r²SCAN+rVV10 predicts that non-polar orthorhombic (Pbcn) Hf0.5Zr0.5O2 with La on 3.12% of the cation sites and H on 1.56% of the anion sites (stress-free, one quasi-random Zr16Hf15LaO63H cell) has an effective coordination number (ECN) of La of 6.5, a mean bond length at La sites of 2.368 Å, an effective coordination number (ECN) of Hf of 5.8, a mean bond length at Hf sites of 2.080 Å, an effective coordination number (ECN) of Zr of 5.7 and a mean bond length at Zr sites of 2.095 Å.
r²SCAN+rVV10 predicts that La+V co-substituted HfO2 with the tetragonal P42/nmc structure (cation-site fractions: 9.38% La, 9.38% V) (σ = 0, single SQS configuration, Hf26La3V3O64) (remark: the tetragonal cell is distorted, and is tetragonal only on average) has an effective coordination number (ECN) of La of 7.7, a mean bond length at La sites of 2.426 Å, an effective coordination number (ECN) of Hf of 6.4, a mean bond length at Hf sites of 2.127 Å, an effective coordination number (ECN) of V of 4.0 and a mean bond length at V sites of 1.751 Å.
r²SCAN+rVV10 gives vacancy-compensated La-doped ZrO2 in the antipolar Pbca structure, 6.25% La on cation sites, 1.56% V_O on O sites (Zr30La2O63 SQS supercell, one configuration, matched to the polar phase's (001) plane at -3% biaxial strain, own lowest-energy orientation) an effective coordination number (ECN) of La of 6.4, a mean bond length at La sites of 2.383 Å, an effective coordination number (ECN) of Zr of 6.7, a mean bond length at Zr sites of 2.141 Å, an effective coordination number (ECN) of O of 3.3 and a mean bond length at O sites of 2.145 Å.
r²SCAN+rVV10 predicts that HfO2:(La,V) in the polar Pca2₁ phase, on 6.25% and 6.25% of cation sites respectively (σ = 0, single SQS configuration, Hf28La2V2O64) has an effective coordination number (ECN) of La of 6.8, a mean bond length at La sites of 2.374 Å, an effective coordination number (ECN) of Hf of 6.5, a mean bond length at Hf sites of 2.125 Å, an effective coordination number (ECN) of V of 4.4 and a mean bond length at V sites of 1.819 Å.
r²SCAN+rVV10 gives La,Nb co-doped antipolar orthorhombic Pbca ZrO2 with 6.25% La and 6.25% Nb on the cation sites (Zr28La2Nb2O64 SQS supercell, one configuration, matched to the polar phase's (001) plane at -2% biaxial strain, own lowest-energy orientation) an effective coordination number (ECN) of La of 6.9, a mean bond length at La sites of 2.380 Å, an effective coordination number (ECN) of Zr of 6.7, a mean bond length at Zr sites of 2.151 Å, an effective coordination number (ECN) of Nb of 6.6 and a mean bond length at Nb sites of 2.053 Å.